Relaxed structures from a DFT study of Ru on Al's site in GaAl3P4 (P-43m)

They can include metastable forms and reference structures, such as a clean host or a free molecule. Learned potentials proposed many of the starting structures, and made any amorphous part.

A periodic cell (Al17Ga6P24Ru, charge -1), relaxed in r2SCAN:
48
Lattice="-5.4726 -5.4726 5.4726 -5.4726 5.4726 5.4726 -5.4726 0 -10.9453" pbc="T T T"
P -6.851 -1.321 -9.55
P -9.582 -1.372 -6.828
P -6.952 1.473 -6.806
Al -8.133 -2.727 -5.527
Ga -5.494 0.069 -5.519
Ga -10.926 -5.405 -5.431
Ga -10.98 -0.078 -5.393
Al -8.287 2.745 -5.416
P -9.467 -4.006 -4.139
P -6.812 -1.349 -4.133
P -9.615 1.353 -4.068
P -12.256 -1.493 -3.95
Al -8.227 -0.039 -2.751
Ru -10.945 -2.936 -2.738
Al -13.669 -0.038 -2.723
Al -2.738 0.017 -2.736
Al -10.948 2.751 -2.736
P -9.639 -1.496 -1.52
P -4.099 -1.367 -1.373
P -12.28 1.353 -1.403
P -6.863 1.365 -1.39
P -9.57 4.15 -1.394
Al -8.225 -2.732 -0.055
Ga -10.912 -0.077 -0.081
Ga -5.49 0.005 -0.009
Al -8.219 2.757 -0.023
P -9.567 1.351 1.331
P -9.565 -4.086 1.357
P -12.31 -1.37 1.357
P -6.863 -1.372 1.351
P -4.139 1.375 1.373
P -6.848 4.108 1.373
Al -10.944 -2.734 2.732
Al -5.48 -2.731 2.741
Al -13.649 0.038 2.707
Al -8.209 0.009 2.737
Al -10.926 2.737 2.703
Al -2.77 0.039 2.769
Al -5.494 2.735 2.768
P -6.856 -4.084 4.117
P -9.559 -1.374 4.118
P -12.279 1.376 4.099
P -6.851 1.351 4.143
P -4.138 4.121 4.131
Al -8.196 -2.727 5.528
Ga -10.929 0.005 5.479
Al -8.202 2.757 5.498
P -9.562 1.368 6.863

A periodic cell (Al17Ga6P24Ru, charge -1, atomic moments summing to 1.3 μB), relaxed in r2SCAN:
48
Lattice="-5.4726 -5.4726 5.4726 -5.4726 5.4726 5.4726 -5.4726 0 -10.9453" pbc="T T T"
P -6.834 -1.342 -9.568
Al -8.189 0.051 -8.198
P -9.547 -1.359 -6.849
P -6.849 1.459 -6.836
Ga -10.923 -5.425 -5.458
Al -8.178 -2.749 -5.5
Ga -5.498 0.047 -5.49
Al -8.243 2.724 -5.445
P -9.571 -4.014 -4.106
P -6.834 -1.369 -4.114
P -9.6 1.337 -4.086
P -4.106 1.372 -4.091
Ru -10.948 -2.739 -2.736
Al -5.474 -2.736 -2.741
Al -8.236 -0.051 -2.728
Al -13.658 -0.049 -2.747
Al -2.739 0.001 -2.736
Al -10.947 2.733 -2.736
Al -5.503 2.736 -2.747
P -6.835 -4.096 -1.355
P -9.576 -1.463 -1.365
P -4.101 -1.375 -1.365
P -12.294 1.337 -1.387
P -6.864 1.356 -1.374
P -9.586 4.129 -1.377
Al -8.195 -2.736 0.029
Ga -10.925 -0.053 -0.019
Ga -5.48 -0.001 0.001
Al -8.225 2.745 -0.015
P -12.344 -1.358 1.376
P -6.826 -1.369 1.392
P -9.576 1.366 1.362
P -4.113 1.377 1.358
P -6.848 4.099 1.366
Al -5.447 -2.736 2.746
Al -8.21 0.006 2.737
Al -13.703 0.05 2.725
Al -5.475 2.737 2.742
P -6.844 -4.099 4.091
P -9.595 -1.371 4.08
P -6.844 1.365 4.112
P -4.114 4.103 4.114
Al -8.226 -2.735 5.445
Ga -5.492 -0.054 5.489
Ga -10.94 -0.003 5.47
Al -8.196 2.745 5.488
P -6.846 -1.46 6.837
P -9.559 1.358 6.846

A periodic cell (Al17Ga6P24Ru, charge +1), relaxed in r2SCAN:
48
Lattice="-5.4726 -5.4726 5.4726 -5.4726 5.4726 5.4726 -5.4726 0 -10.9453" pbc="T T T"
P -6.812 1.414 -6.878
Al -8.22 -2.692 -5.477
Ga -10.927 0.007 -5.482
Ga -5.445 0.001 -5.473
Al -8.22 2.774 -5.463
P -9.63 -4.053 -4.057
P -12.276 -1.407 -4.055
P -6.846 -1.354 -4.111
P -9.581 1.377 -4.113
P -4.118 1.378 -4.094
Al -8.217 0.01 -2.766
Ru -10.958 -2.732 -2.732
Al -13.697 0.011 -2.702
Al -2.747 -0.002 -2.738
Al -10.959 2.742 -2.735
Al -5.49 2.734 -2.718
P -6.837 -4.102 -1.364
P -9.641 -1.406 -1.409
P -4.108 -1.375 -1.375
P -12.338 1.383 -1.355
P -6.865 1.353 -1.365
P -9.583 4.093 -1.366
Al -8.217 -2.767 0.001
Ga -10.987 0.013 0.011
Ga -5.482 -0.014 -0.008
Ga -0.051 0.008 0.001
Al -8.213 2.73 0.006
P -12.333 -1.353 1.385
P -6.863 -1.372 1.355
P -1.385 -1.375 1.367
P -9.578 1.356 1.364
P -4.128 1.37 1.368
P -6.851 4.099 1.375
Al -5.48 -2.739 2.719
Al -8.217 -0.013 2.737
Al -2.744 0.009 2.702
Al -10.949 2.734 2.728
Al -5.488 2.736 2.749
Al -13.694 0.009 2.777
P -6.853 -4.094 4.095
P -9.574 -1.374 4.115
P -4.109 -1.355 4.09
P -6.857 1.354 4.112
P -4.121 4.119 4.12
Al -8.222 -2.766 5.474
Ga -10.951 -0.014 5.478
Al -8.224 2.728 5.469
P -9.575 1.355 6.84

A periodic cell (Al17Ga6P24Ru, charge +3, atomic moments summing to 1.4 μB), relaxed in r2SCAN:
48
Lattice="-5.4726 -5.4726 5.4726 -5.4726 5.4726 5.4726 -5.4726 0 -10.9453" pbc="T T T"
P -6.772 1.429 -6.892
Al -8.189 -2.672 -5.503
Ga -10.89 0.027 -5.511
Ga -5.386 -0.037 -5.438
Al -8.23 2.799 -5.444
P -12.258 -1.404 -4.052
P -6.832 -1.362 -4.112
P -9.567 1.369 -4.114
P -9.659 -4.035 -4.046
Al -8.177 0.023 -2.784
Ru -10.95 -2.721 -2.731
Al -13.718 0.023 -2.689
Al -2.735 -0.014 -2.737
Al -10.946 2.735 -2.737
Al -5.482 2.732 -2.709
P -9.636 -1.401 -1.413
P -4.097 -1.37 -1.375
P -12.328 1.374 -1.357
P -6.85 1.351 -1.359
P -9.572 4.084 -1.371
Al -8.176 -2.783 0.016
Ga -11.001 0.028 0.035
Ga -5.474 -0.02 -0.013
Ga -0.087 -0.034 -0.039
Al -8.196 2.721 0.012
P -9.581 -4.082 1.378
P -12.326 -1.352 1.391
P -6.845 -1.367 1.352
P -9.557 1.346 1.362
P -4.122 1.375 1.378
P -6.847 4.103 1.372
Al -5.465 -2.74 2.706
Al -8.211 -0.032 2.737
Al -2.75 -0.013 2.67
Al -10.92 2.726 2.726
Al -5.502 2.726 2.746
Al -13.669 -0.007 2.804
P -6.841 -4.078 4.092
P -9.575 -1.37 4.118
P -4.097 -1.356 4.085
P -6.863 1.344 4.112
P -12.295 1.377 4.099
P -4.12 4.11 4.114
Al -8.245 -2.783 5.455
Ga -10.946 -0.019 5.479
Al -8.225 2.72 5.46
P -9.571 1.351 6.832
P -6.846 4.084 6.842

A periodic cell (Al17Ga6P24Ru, charge -3), relaxed in r2SCAN:
48
Lattice="-5.4726 -5.4726 5.4726 -5.4726 5.4726 5.4726 -5.4726 0 -10.9453" pbc="T T T"
P -6.829 -1.325 -9.573
Al -8.179 0.084 -8.189
P -9.518 -1.378 -6.86
P -6.855 1.494 -6.853
Ga -10.883 -5.395 -5.459
Al -8.173 -2.81 -5.506
Ga -5.555 0.075 -5.501
Al -8.262 2.663 -5.461
P -9.584 -3.967 -4.106
P -6.848 -1.401 -4.119
P -9.622 1.292 -4.086
P -4.117 1.371 -4.092
Al -13.627 -0.118 -2.777
Al -5.537 2.738 -2.77
Ru -10.963 -2.744 -2.745
Al -8.282 -0.119 -2.717
Al -2.749 0 -2.744
Al -10.956 2.705 -2.748
P -6.844 -4.092 -1.353
P -9.585 -1.538 -1.37
P -4.113 -1.371 -1.362
P -12.283 1.292 -1.407
P -6.895 1.352 -1.394
P -9.613 4.145 -1.389
Al -8.203 -2.718 0.034
Ga -10.914 -0.124 -0.041
Ga -5.507 0.009 -0.001
Al -8.25 2.756 -0.038
P -9.586 1.373 1.349
P -4.125 1.384 1.337
P -6.858 4.102 1.347
P -12.392 -1.375 1.366
P -6.821 -1.368 1.415
Al -8.22 0.026 2.73
Al -13.737 0.084 2.697
Al -10.955 2.731 2.727
Al -5.488 2.735 2.732
Al -5.432 -2.737 2.75
P -9.624 -1.367 4.045
P -6.849 -4.104 4.073
P -6.853 1.372 4.108
P -4.117 4.077 4.101
Al -8.236 -2.719 5.417
Ga -5.519 -0.123 5.49
Ga -10.939 0.008 5.457
Al -8.19 2.757 5.493
P -6.851 -1.533 6.813
P -9.545 1.349 6.846

A periodic cell (Al17Ga6P24Ru, charge -3, atomic moments summing to 1.3 μB), relaxed in r2SCAN:
48
Lattice="-5.4726 -5.4726 5.4726 -5.4726 5.4726 5.4726 -5.4726 0 -10.9453" pbc="T T T"
P -6.841 -1.343 -9.563
Al -8.201 0.025 -8.154
P -9.579 -1.383 -6.829
P -6.876 1.4 -6.821
Al -8.204 -2.774 -5.471
Ga -5.54 0.02 -5.491
Al -8.216 2.698 -5.474
P -9.55 -4.063 -4.121
P -6.858 -1.387 -4.081
P -9.597 1.357 -4.089
P -12.249 -1.45 -4.029
Al -13.626 -0.043 -2.774
Ru -10.952 -2.863 -2.73
Al -5.482 -2.736 -2.733
Al -8.262 -0.04 -2.702
Al -2.738 0.024 -2.736
Al -10.949 2.721 -2.736
P -6.851 -4.097 -1.367
P -9.634 -1.45 -1.45
P -4.108 -1.356 -1.366
P -12.296 1.354 -1.383
P -6.848 1.384 -1.379
P -9.582 4.129 -1.382
Ga -10.89 -0.057 -0.054
Al -8.255 -2.692 -0.042
Ga -16.353 0.021 0.019
Ga -5.481 0.025 0.009
Al -8.222 2.761 -0.016
P -9.579 -4.102 1.36
P -12.315 -1.379 1.355
P -6.853 -1.361 1.375
P -9.574 1.393 1.372
P -4.098 1.376 1.371
P -6.842 4.119 1.365
Al -10.946 -2.725 2.722
Al -13.697 0.029 2.681
Al -8.21 0.034 2.738
Al -5.467 2.74 2.735
Al -5.477 -2.728 2.75
P -6.844 -4.1 4.114
P -9.569 -1.362 4.099
P -6.844 1.394 4.1
P -4.089 4.087 4.082
Al -8.165 -2.691 5.516
Ga -5.524 -0.056 5.522
Ga -10.94 0.025 5.463
Al -8.198 2.761 5.487
P -9.57 1.382 6.851

A periodic cell (Al17Ga6P24Ru, charge -2, atomic moments summing to 0.6 μB), relaxed in r2SCAN:
48
Lattice="-5.4726 -5.4726 5.4726 -5.4726 5.4726 5.4726 -5.4726 0 -10.9453" pbc="T T T"
P -6.843 -1.322 -9.568
Al -8.215 0.063 -8.187
P -9.554 -1.375 -6.855
P -6.922 1.468 -6.801
Ga -10.91 -5.407 -5.462
Al -8.151 -2.767 -5.536
Ga -5.527 0.067 -5.501
Al -8.288 2.706 -5.428
P -9.517 -4.001 -4.16
P -6.838 -1.379 -4.126
P -9.63 1.32 -4.077
P -12.28 -1.522 -4.05
Al -13.641 -0.084 -2.764
Al -5.51 2.735 -2.757
Ru -10.959 -2.901 -2.747
Al -8.27 -0.087 -2.73
Al -2.748 0.005 -2.743
Al -10.956 2.729 -2.745
P -6.837 -4.095 -1.364
P -9.631 -1.527 -1.446
P -4.115 -1.372 -1.372
P -12.279 1.319 -1.413
P -6.887 1.354 -1.397
P -9.597 4.148 -1.393
Ga -10.911 -0.105 -0.061
Al -8.228 -2.718 -0.015
Ga -5.504 0.008 -0.009
Al -8.238 2.756 -0.034
P -9.584 1.362 1.337
P -4.132 1.379 1.347
P -9.582 -4.097 1.371
P -12.356 -1.374 1.362
P -6.845 -1.374 1.377
P -6.854 4.101 1.358
Al -5.457 -2.738 2.737
Al -8.22 0.015 2.726
Al -13.698 0.061 2.696
Al -10.95 2.729 2.713
Al -5.493 2.727 2.745
P -6.856 -4.096 4.085
P -9.594 -1.374 4.077
P -6.859 1.358 4.121
P -4.129 4.093 4.105
Al -8.211 -2.717 5.469
Ga -5.521 -0.104 5.513
Ga -10.94 0.003 5.46
Al -8.201 2.756 5.49
P -9.555 1.352 6.847

A periodic cell (Al17Ga6P24Ru, charge -2, atomic moments summing to 1.9 μB), relaxed in r2SCAN:
48
Lattice="-5.4726 -5.4726 5.4726 -5.4726 5.4726 5.4726 -5.4726 0 -10.9453" pbc="T T T"
P -6.838 -1.365 -9.577
Al -8.187 0.007 -8.174
P -6.824 1.381 -6.858
P -9.58 -1.375 -6.836
Al -8.235 -2.771 -5.453
Ga -5.529 0.004 -5.485
Al -8.185 2.7 -5.492
P -9.596 -4.09 -4.086
P -12.289 -1.391 -4.088
P -6.866 -1.383 -4.084
P -9.58 1.368 -4.102
P -4.108 1.362 -4.109
Al -13.647 -0.017 -2.766
Ru -10.948 -2.744 -2.736
Al -5.495 -2.735 -2.727
Al -8.244 -0.017 -2.709
Al -2.739 0.012 -2.736
Al -10.948 2.724 -2.736
P -6.857 -4.107 -1.364
P -15.025 -1.384 -1.389
P -9.602 -1.391 -1.386
P -4.108 -1.368 -1.367
P -12.314 1.367 -1.37
P -6.841 1.38 -1.369
P -9.584 4.105 -1.368
Al -8.242 -2.709 -0.018
Ga -16.363 0.003 0.01
Ga -10.917 -0.02 -0.022
Ga -5.475 0.008 0.007
Al -8.219 2.745 -0.003
P -12.314 -1.373 1.363
P -6.845 -1.369 1.379
P -9.582 1.388 1.385
P -4.091 1.365 1.366
P -6.841 4.106 1.369
Al -10.948 -2.733 2.721
Al -13.707 0.008 2.703
Al -8.211 0.016 2.737
Al -5.455 2.739 2.729
Al -5.475 -2.734 2.751
P -6.841 -4.111 4.11
P -9.576 -1.37 4.093
P -6.839 1.388 4.088
Al -8.179 -2.709 5.491
Ga -10.946 0.007 5.465
Ga -5.501 -0.02 5.493
Al -8.201 2.744 5.477
P -9.58 1.379 6.841

A periodic cell (Al17Ga6P24Ru, atomic moments summing to 0.6 μB), relaxed in r2SCAN:
48
Lattice="-5.4726 -5.4726 5.4726 -5.4726 5.4726 5.4726 -5.4726 0 -10.9453" pbc="T T T"
P -6.851 -1.348 -9.565
P -6.887 1.442 -6.841
Al -8.17 -2.717 -5.501
Ga -5.467 0.038 -5.5
Ga -10.954 -5.435 -5.449
Ga -10.952 -0.036 -5.439
Al -8.251 2.756 -5.442
P -9.533 -4.036 -4.102
P -6.821 -1.354 -4.125
P -9.597 1.364 -4.091
P -12.282 -1.437 -4.011
Al -8.21 -0.011 -2.764
Ru -10.948 -2.812 -2.739
Al -13.684 -0.008 -2.708
Al -2.737 0.006 -2.736
Al -10.947 2.749 -2.736
Al -5.471 2.732 -2.736
P -9.617 -1.441 -1.459
P -4.1 -1.374 -1.376
P -12.297 1.366 -1.379
P -6.855 1.36 -1.38
P -9.569 4.124 -1.38
Al -8.209 -2.75 -0.026
Ga -10.94 -0.035 -0.035
Ga -5.482 -0.007 -0.01
Al -8.21 2.742 -0.01
P -9.568 1.352 1.347
P -9.568 -4.094 1.363
P -12.312 -1.368 1.368
P -6.855 -1.374 1.356
P -4.13 1.367 1.371
P -6.846 4.101 1.376
Al -5.477 -2.738 2.734
Al -13.662 0.019 2.734
Al -8.211 -0.006 2.736
Al -2.755 0.02 2.74
Al -10.934 2.732 2.715
Al -5.487 2.732 2.758
P -6.852 -4.091 4.11
P -9.566 -1.377 4.115
P -4.106 -1.368 4.107
P -12.29 1.367 4.103
P -6.853 1.35 4.127
P -4.128 4.117 4.125
Al -8.212 -2.749 5.499
Ga -10.937 -0.007 5.479
Al -8.211 2.741 5.484
P -9.568 1.361 6.853

A periodic cell (Al17Ga6P24Ru, charge +2, atomic moments summing to 0.7 μB), relaxed in r2SCAN:
48
Lattice="-5.4726 -5.4726 5.4726 -5.4726 5.4726 5.4726 -5.4726 0 -10.9453" pbc="T T T"
P -6.785 1.408 -6.879
Al -8.202 -2.685 -5.485
Ga -10.913 0.022 -5.5
Ga -5.42 -0.008 -5.462
Al -8.236 2.788 -5.457
P -9.669 -4.055 -4.053
P -12.255 -1.398 -4.059
P -6.835 -1.362 -4.115
P -9.576 1.369 -4.111
Al -8.192 0.013 -2.781
Ru -10.963 -2.724 -2.728
Al -13.718 0.012 -2.688
Al -2.747 -0.003 -2.736
Al -10.955 2.743 -2.736
Al -5.491 2.733 -2.715
P -9.654 -1.401 -1.409
P -4.108 -1.369 -1.372
P -12.335 1.374 -1.357
P -6.864 1.351 -1.362
P -9.579 4.092 -1.369
Al -8.195 -2.778 0.01
Ga -10.994 0.022 0.027
Ga -5.482 -0.016 -0.008
Ga -0.076 -0.001 -0.013
Al -8.208 2.728 0.01
P -9.586 -4.085 1.378
P -12.333 -1.354 1.384
P -6.859 -1.369 1.355
P -1.385 -1.378 1.371
P -9.575 1.355 1.364
P -4.139 1.374 1.375
P -6.855 4.107 1.372
Al -5.476 -2.74 2.715
Al -8.22 -0.017 2.737
Al -2.762 0 2.684
Al -10.935 2.735 2.73
Al -5.507 2.737 2.747
Al -13.679 0.004 2.791
P -6.857 -4.081 4.095
P -9.578 -1.371 4.117
P -4.108 -1.359 4.094
P -12.301 1.373 4.103
P -6.863 1.352 4.114
P -4.135 4.114 4.12
Al -8.244 -2.777 5.468
Ga -10.951 -0.015 5.479
Al -8.23 2.728 5.466
P -9.574 1.351 6.838

A periodic cell (Al35Ga12P48Ru, charge -1, atomic moments summing to 1.3 μB), relaxed in r2SCAN:
96
Lattice="5.4726 10.9453 5.4726 5.4726 5.4726 -10.9453 -5.4726 10.9453 -5.4726" pbc="T T T"
P 1.376 17.879 -15.036
Al 2.732 10.95 -13.682
Al 0.003 13.709 -13.681
Al 2.715 16.461 -13.696
Al 2.707 21.831 -13.668
P 4.094 12.319 -12.316
P 1.365 15.078 -12.314
P 4.084 23.249 -12.322
Al 2.726 13.687 -10.956
Ga -0.027 16.464 -10.962
Ga 5.44 10.9 -10.938
Ga 0.005 10.953 -10.95
Al 2.748 19.15 -10.928
Ga 5.469 21.898 -10.943
P 4.112 9.492 -9.58
P 1.387 12.306 -9.575
P 6.834 12.282 -9.577
P 4.107 15.037 -9.577
P -1.369 15.053 -9.578
P 1.377 17.781 -9.565
P 4.115 20.525 -9.567
P 6.84 23.272 -9.574
Al 2.764 5.521 -8.193
Al 0.004 8.207 -8.212
Ru 5.467 8.205 -8.212
Al 2.762 10.892 -8.231
Al 0.008 13.676 -8.224
Al 5.473 13.654 -8.21
Al 2.737 16.404 -8.21
Al 0.003 19.149 -8.21
Al 5.473 19.155 -8.211
Al 2.743 21.894 -8.211
P 6.834 9.469 -6.851
P -1.357 12.312 -6.862
P 6.829 20.525 -6.857
P 4.112 6.926 -6.839
P 1.364 9.574 -6.842
P 4.109 12.282 -6.848
P 1.376 15.035 -6.842
P 6.839 15.039 -6.845
P 4.101 17.784 -6.848
P 1.372 20.524 -6.843
P 4.105 23.273 -6.848
Al 2.739 2.744 -5.472
Ga 0.003 5.477 -5.472
Al -2.736 8.217 -5.472
Al 2.723 8.205 -5.461
Ga -0.001 10.942 -5.479
Ga 5.503 10.888 -5.494
Al -2.726 13.68 -5.492
Al 2.747 13.655 -5.48
Al 8.221 13.691 -5.463
Ga 0.003 16.409 -5.472
Ga 5.475 16.417 -5.472
Al 2.739 19.153 -5.475
Al 8.2 19.16 -5.489
P 1.357 6.842 -4.085
P -1.379 9.589 -4.103
P 4.103 9.571 -4.097
P 1.374 12.306 -4.1
P 6.848 12.311 -4.112
P -1.361 15.043 -4.109
P 4.105 15.04 -4.108
P 9.583 15.079 -4.105
P 1.371 17.788 -4.103
P 6.84 17.789 -4.11
P 4.107 20.522 -4.11
Al 2.73 5.463 -2.737
Al -0.016 8.212 -2.733
Al 2.74 10.931 -2.733
Al 0.001 13.676 -2.737
Al 5.487 13.681 -2.739
Al 2.738 16.411 -2.739
Al -0.003 19.149 -2.727
Al 2.739 21.887 -2.74
P 1.367 4.101 -1.378
P 4.104 6.836 -1.372
P 1.369 9.566 -1.362
P -1.363 12.315 -1.365
P 4.102 12.319 -1.374
P 1.367 15.05 -1.368
P 6.853 15.062 -1.374
P 4.098 17.789 -1.374
P 1.365 20.531 -1.366
Ga 0.029 0.058 0.024
Al 2.727 8.183 0.008
Ga 0 10.941 0.001
Ga 5.47 10.942 -0.001
Al 2.736 13.682 0.002
P 4.101 9.564 1.366
P 1.372 12.311 1.371
P 6.842 12.314 1.365
P 4.101 15.053 1.366
Al 2.738 10.935 2.737
Al 5.47 13.68 2.735
P 4.096 12.314 4.091

A periodic cell (Al35Ga12P48Ru, charge +1), relaxed in r2SCAN:
96
Lattice="5.4726 10.9453 5.4726 5.4726 5.4726 -10.9453 -5.4726 10.9453 -5.4726" pbc="T T T"
P 1.321 17.838 -15.006
Al 2.734 16.424 -13.649
P 4.107 12.304 -12.306
P 1.366 15.043 -12.31
P 4.085 23.247 -12.314
Ga 0 10.947 -10.944
Al 2.744 13.682 -10.937
Ga 0.024 16.425 -10.942
Ga 5.475 16.427 -10.94
Al 2.734 19.134 -10.943
Ga 5.471 21.891 -10.943
P 1.384 12.301 -9.569
P 6.843 12.333 -9.573
P -1.369 15.059 -9.586
P 4.103 15.059 -9.576
P 1.367 17.795 -9.566
P 4.094 20.524 -9.586
P 4.173 9.523 -9.514
Al -0.01 8.217 -8.207
Ru 5.479 8.195 -8.201
Al 2.746 10.948 -8.173
Al 0.005 13.69 -8.201
Al 5.475 13.7 -8.206
Al 2.743 16.424 -8.201
Al 8.201 16.423 -8.215
Al 5.475 19.16 -8.206
Al 2.737 21.886 -8.208
Al 5.473 24.619 -8.208
P 4.147 6.892 -6.884
P 6.783 9.533 -6.892
P 1.361 9.585 -6.842
P -1.389 12.321 -6.834
P 4.105 12.335 -6.84
P 1.37 15.06 -6.838
P 6.844 15.06 -6.838
P 4.099 17.804 -6.839
P 1.37 20.529 -6.839
P 6.856 20.524 -6.825
P 4.1 23.263 -6.842
Al 2.736 2.739 -5.476
Al -2.74 8.214 -5.468
Al 2.736 8.249 -5.47
Ga -0.003 10.959 -5.468
Ga 5.446 10.954 -5.473
Al -2.737 13.723 -5.474
Al 2.736 13.698 -5.465
Al 8.202 13.68 -5.479
Ga 0.002 16.432 -5.471
Ga 5.468 16.428 -5.478
Ga 10.913 16.424 -5.475
Al 8.216 19.133 -5.466
Al 2.731 19.162 -5.465
P 1.376 6.849 -4.118
P -1.382 9.595 -4.103
P 4.108 9.584 -4.096
P 1.373 12.322 -4.105
P 6.847 12.305 -4.113
P 9.578 15.043 -4.106
P -1.362 15.055 -4.102
P 4.109 15.062 -4.103
P 1.37 17.794 -4.094
P 6.835 17.799 -4.101
P 4.102 20.531 -4.102
Al 8.21 16.423 -2.77
Al -2.736 5.47 -2.735
Al 2.743 5.485 -2.742
Al 0.005 8.223 -2.734
Al 5.474 8.215 -2.724
Al 2.738 10.958 -2.731
Al 0.011 13.689 -2.735
Al 5.477 13.688 -2.745
Al 2.736 16.421 -2.732
Al -0.014 19.156 -2.734
Al 2.728 21.891 -2.736
P 1.367 4.114 -1.379
P 4.098 6.851 -1.367
P 1.37 9.59 -1.368
P -1.365 12.327 -1.372
P 4.111 12.326 -1.371
P 1.369 15.057 -1.365
P 6.857 15.066 -1.377
P 4.099 17.797 -1.368
P 1.358 20.532 -1.354
Ga 0.034 5.482 0.003
Al 2.74 8.225 -0.001
Ga 5.474 10.951 0.001
Al 2.741 13.689 -0.003
Ga 5.469 16.423 -0.006
P 4.103 9.588 1.372
P 1.371 12.328 1.367
P 6.845 12.321 1.37
P 4.104 15.058 1.366
P 1.371 17.789 1.371
Al 2.73 5.473 2.706
Al 5.473 13.689 2.724
P 4.102 12.325 4.092

A periodic cell (Al35Ga12P48Ru, charge -2, atomic moments summing to 1.9 μB), relaxed in r2SCAN:
96
Lattice="5.4726 10.9453 5.4726 5.4726 5.4726 -10.9453 -5.4726 10.9453 -5.4726" pbc="T T T"
P 1.349 17.806 -15.025
Al 2.737 10.941 -13.678
Al 0.004 13.695 -13.682
P 1.365 15.059 -12.313
P 4.086 17.785 -12.322
Al 2.724 13.68 -10.96
Ga -0.049 16.435 -10.969
Al 2.704 19.179 -10.972
Al 2.773 8.232 -10.918
Ga 0.013 10.943 -10.946
Ga 5.428 10.917 -10.923
Al -2.733 13.677 -10.939
Ga 5.466 21.893 -10.946
P 4.131 9.546 -9.554
P 1.376 12.314 -9.573
P 6.838 12.303 -9.578
P -1.377 15.034 -9.56
P 4.102 15.043 -9.581
P 1.367 17.781 -9.588
P 6.84 17.778 -9.57
P 4.105 20.516 -9.577
Al 2.77 5.484 -8.175
Al 0.023 8.199 -8.21
Ru 5.474 8.204 -8.21
Al -2.722 10.934 -8.209
Al 2.768 10.91 -8.239
Al 8.176 10.91 -8.182
Al -0.005 13.663 -8.216
Al 5.472 13.667 -8.211
Al 2.725 16.414 -8.223
Al 5.475 19.164 -8.209
Al 2.741 21.89 -8.213
P 4.127 6.862 -6.868
P 6.815 9.547 -6.863
P 4.105 17.778 -6.854
P 1.383 9.567 -6.844
P -1.362 12.309 -6.847
P 4.104 12.304 -6.846
P 1.368 15.037 -6.848
P 6.843 15.043 -6.842
P 9.58 17.777 -6.832
P 1.368 20.516 -6.846
P 6.846 20.513 -6.844
P 4.109 23.259 -6.844
Ga 0.008 5.471 -5.461
Al -2.728 8.205 -5.474
Al 2.766 8.17 -5.497
Ga 0.006 10.93 -5.485
Ga 5.517 10.919 -5.495
Al -2.765 13.643 -5.452
Al 2.742 13.664 -5.483
Al 8.224 13.686 -5.459
Ga -0.009 16.4 -5.473
Ga 5.485 16.421 -5.464
Al 2.742 19.146 -5.48
Ga -5.418 10.96 -5.449
P 1.374 6.838 -4.089
P -1.361 9.57 -4.109
P 4.106 9.572 -4.115
P 1.371 12.309 -4.102
P 6.849 12.327 -4.092
P -1.38 15.042 -4.106
P 4.104 15.04 -4.105
P 9.585 15.058 -4.106
P 1.371 17.78 -4.112
P 6.862 17.78 -4.1
P 4.112 20.509 -4.109
Al 5.471 8.2 -2.753
Al -2.766 10.958 -2.772
Al 0.002 2.726 -2.718
Al 2.723 5.449 -2.727
Al -0.009 8.198 -2.744
Al 2.74 10.924 -2.747
Al -0.016 13.672 -2.741
Al 5.481 13.68 -2.728
Al 2.738 16.409 -2.738
Al 0.007 19.144 -2.735
P 1.363 4.097 -1.357
P 4.1 6.837 -1.375
P -1.376 6.85 -1.381
P 1.364 9.569 -1.372
P 4.093 12.313 -1.376
P 1.366 15.041 -1.373
P 6.837 15.041 -1.359
P -1.374 17.79 -1.378
P 4.107 17.781 -1.375
P 1.384 20.503 -1.389
Al 2.724 8.191 0.002
Ga -0.011 10.948 -0.012
Ga 5.47 10.942 -0.001
Al 2.732 13.675 0.006
P 4.103 9.565 1.365
P 6.843 12.306 1.372
P 4.105 15.04 1.372
P 1.371 17.785 1.37
Al 2.749 10.942 2.748
